Computed values

## K3Na3Be4Zn2P6 in C2/m, (001) surface plane
r²SCAN results
remark: may be polar
surface energy: 1.1 J/m²